Computed values

ordered AlAs0.25Sb0.75 in I-42m, No. 121 was studied in GGA-PBEsol, where its B_0 equals 58 GPa.